{"compound": "ZrO2:Sc (Pca2₁, 6.25% cation-site substitution, 1.56% of O sites vacant for charge balance)", "system": "Zr30Sc2O63 SQS (one configuration), (111) film strained biaxially by -3%, collective polarization reversal, o-t-o path", "method": "HSE06 on r2SCAN+rVV10 geometries", "calculated band gap (at the transition state) [eV]": 5.15}
{"compound": "vacuum-separated Hf0.5Zr0.5O2 (100) slab containing 6 cation planes and constructed from the antipolar orthorhombic structure (space group Pbca)", "system": "orientation referred to a 10.0 Å × 5.2 Å × 5.1 Å cell, cation planes alternately Hf and Zr, 2 surface O per 27 Å² on each face replaced with 2 F apiece", "method": "r2SCAN+rVV10", "remark": "not checked against measurements", "percentage change from bulk in the separation of cation layers 1 and 2 (labelled from the surface inwards, mean of upper and lower faces) [%]": 10.1, "percentage change from bulk in the separation of cation layers 2 and 3 (labelled from the surface inwards, mean of upper and lower faces) [%]": -1.0, "percentage change from bulk in the separation of cation layers 3 and 4 (labelled from the surface inwards, mean of upper and lower faces) [%]": 1.7}
{"compound": "interstitial H near the interface of pseudomorphic Al0.25Ga0.75N on GaN(0001)", "system": "2.5 Å into the Al0.25Ga0.75N from interface 1, the Ga face, (0001), of GaN against Al0.25Ga0.75N, bonded to 1 N at charge +1, bonded to 3 Ga at charge -1", "method": "r2SCAN meta-GGA", "remark": "one site in one model; shallow levels aren't counted", "stable charge state at the VBM of GaN [e]": 1, "stable charge state for the Fermi level at the GaN conduction band minimum [e]": -1}
{"compound": "Mg-doped Mo(100) (one substitutional dopant, site 4.6 Å below the surface)", "method": "rev-vdW-DF2", "remark": "run without spin, though it may be magnetic", "height of the magnesium atom over the uppermost atoms of the pristine surface [Å]": -4.59, "Mg off-centering distance [Å]": 0.00, "distance from the magnesium atom to its nearest molybdenum neighbor [Å]": 2.77, "QTAIM charge of Mg [e]": 1.47, "largest host-lattice atomic displacement u_max [Å]": 0.07}
{"compound": "rhombohedral perovskite LaAlO3", "system": "Ti_i center", "method": "HSE06 hybrid DFT", "remark": "the guest may have taken a host atom's site", "nearest-neighbor Ti-O distance (charge state +4) [Å]": 1.79}
{"compound": "Cl at the coincidence interface of Ir(111) with Ta-terminated WC-type TaN(0001)", "system": "one solute atom per 1.02 nm², matched at 16:13 surface cells, rotated by 13.9°, TaN strained by 2.7% and 2.7%", "method": "r2SCAN meta-GGA", "remark": "not checked against measurements; an idealized interface, with no sites tried inside the TaN; the host has moments that may be an artifact; the conductor would break within itself first", "surface segregation energy, substitutional solute in bulk Ir to the TaN fracture surface, negative if bound [eV]": -8.43}
{"compound": "InGaZnO4 in the amorphous phase", "system": "O atom (neighbours Ga at 1.85 Å (which has 4 O), Zn at 2.07 Å (4 O), In at 2.12 Å (4 O), Zn at 2.38 Å (5 O); 2.14 Å from the defect) at an O vacancy (charge +1; the missing O was bonded to 2 In, 1 Ga and 1 Zn; nearest metals In at 2.1 Å, In at 2.2 Å, Ga at 2.4 Å, Zn at 2.5 Å and In at 3.2 Å)", "method": "r2SCAN meta-GGA", "remark": "not checked against measurements; a learned potential made the glass; this form is never the stable one in HSE06", "¹⁷O Fermi contact term [MHz]": -63.8, "¹⁷O hyperfine coupling Axx (smallest-magnitude principal value) [MHz]": -51.1, "intermediate-magnitude principal value of the ¹⁷O hyperfine tensor [MHz]": -51.3, "largest-magnitude principal value of the ¹⁷O hyperfine tensor [MHz]": -88.9}
{"compound": "Rh2Si", "space_group": "Pnma", "system": "Rh on Si's site", "method": "PBEsol + dilute-defect thermodynamics with r2SCAN vibrations", "remark": "not checked against measurements", "base-10 logarithm of the equilibrium number of defects per lattice site at 400 °C in the stoichiometric compound": -11.6, "log10 ceq (per lattice site) at 400 °C, Rh-rich by 0.2 at.%": -2.7, "log10 ceq (per lattice site) at 400 °C, Si-rich by 0.2 at.%": -26.1}
{"compound": "pair of neutral Zn and La atoms in vacuum", "system": "lowest electronic state found, classical scattering, repulsive part of the potential, vs. center-of-mass energy", "method": "scalar-relativistic PBE0", "remark": "not checked against measurements", "diffusion cross section at 100 eV [Å²]": 4.61, "diffusion cross section at 300 eV [Å²]": 2.87, "diffusion cross section at 1000 eV [Å²]": 1.62, "diffusion cross section at 3000 eV [Å²]": 0.862}
{"compound": "bct In", "method": "r2SCAN + Boltzmann transport", "electron-phonon resistivity at 295 K along [100] [μΩ cm]": 9.81, "c-axis phonon-limited resistivity at 295 K [μΩ cm]": 10.5, "directionally averaged electron-phonon resistivity at 295 K [μΩ cm]": 10.0}
{"compound": "(0001) Al0.25Ga0.75N capped with Al2O3", "system": "O atom (bonded to 3 Al at 1.85 to 1.90 Å; 2.4 Å from the defect's centre; 1.3 Å into the amorphous Al2O3 from the interface at the N face (000-1) of Al0.25Ga0.75N) at an O vacancy (charge +1; spin moment 1 μB; 3.2 Å into the amorphous Al2O3 from the interface at the N face (000-1) of Al0.25Ga0.75N) in a stack", "method": "r2SCAN ΔSCF on HSE06 geometries", "remark": "atoms' shifts narrowly missed their lab check; one small model of the interface; the glass has partly ordered; the mean of any spin-split line", "ΔBE (O 1s, same atom, with defect minus without) [eV]": 0.57}
{"compound": "cubic diamond (C)", "system": "Cu_i center, q = +1, without phonon-carrier scattering", "method": "PBEsol (partly with r2SCAN force constants) + T-matrix and Boltzmann transport", "remark": "the same calculation in r2SCAN missed its lab check on dopants that give free carriers; may not be converged in the phonon mesh; from a small supercell, whose images affect the defect strongly; rough, as a distortion around the defect is nearly unstable", "300 K lattice thermal conductivity at a defect density of 1E17 cm-3 [W/(m K)]": 2250, "phonon heat conductivity for 1 × 10¹⁸ defects per cubic centimetre at 300 K [W/(m K)]": 2050, "lattice heat conductivity for 1 × 10¹⁹ defects per cubic centimeter at 300 K [W/(m K)]": 1200, "κph (T = 300 K, N_def = 1 × 10²⁰ cm⁻³) [W/(m K)]": 284, "kL (300 K, defect conc. 1e21 cm⁻³) [W/(m K)]": 45.1}
{"compound": "gaseous CF2ClI", "system": "name: chlorodifluoroiodomethane", "method": "ωB97M-V without VV10//ωB97X-D3(BJ)", "molecular dipole moment [D]": 0.87}
{"compound": "the gas-phase ligand exchange HfI4 + SiH3N(CH3)2 → Hf(N(CH3)2)I3 + SiH3I", "method": "ωB97M-V//ωB97X-D3(BJ)", "remark": "not checked against measurements", "enthalpy of the singlet transition state relative to the separated reactants at 298 K [kJ/mol]": 30.3}
{"compound": "clean Ru(0001) surface", "system": "Cl atom (bonded to Nb, and to Ru of the surface; one of 2 alike) of intact adsorbed NbCl5, surface concentration Γ = 0.99 nm⁻²", "method": "RPBE ΔSCF on r2SCAN+rVV10 geometries", "remark": "its lab check passed, but had no case like this", "binding energy Eb of the chlorine 2p3/2 level with respect to the Fermi energy after calibration to one experimental line [eV]": 198.82}
{"compound": "beta-LiPb", "system": "geometry optimized at the r²SCAN level", "method": "PBEsol + Boltzmann transport with a constant mean free path", "remark": "the same calculation in r2SCAN missed its lab check; the lattice has imaginary phonons at 295 K in one or more functionals", "ordinary Hall coefficient R0 in the weak-field limit at 295 K (negative for electron-like carriers) [×10⁻¹⁰ m³/C]": -0.157}